Calculated properties

* Sc2ZrIr (space group Cmcm): r²SCAN states at the Fermi level per eV per atom of its element (Sc 3d) 0.77, states at the Fermi level per eV per atom of its element (Zr 4d) 1.02, states at the Fermi level per eV per atom of its element (Ir 5d) 0.25